Simulation summary

Within r2SCANh, BaCu₂Te₂ (No. 62) is found to have a calculated VBM–CBM gap of 1.34 eV.